Calculated properties

Cu(111) with a terrace Cl coverage of 4.6 nm⁻², etch step *CuCl + *Cl → CuCl2(g) (the Cu is an adatom, and takes Cl from the terrace), 0.88 nm² supercell by rev-vdW-DF2//r²SCAN+rVV10 (remark: not checked against measurements) → kinetic barrier 0.12 eV, reverse activation energy from the adsorbed products 0.47 eV
pristine p(2×2)-reconstructed Si(100) with buckled dimers, surface Si atom (bonded to 3 Si, and to N of the adsorbate; 0.4 Å below the adsorbate-free surface's top heavy atom) beside intact adsorbed HNEt2, adsorbate coverage of 0.85 per nm² by r²SCAN on r²SCAN+rVV10 geometries → ground-state Bader charge of Si 0.30 e, q_Bader(Si) with the core hole (hole charge included) -0.56 e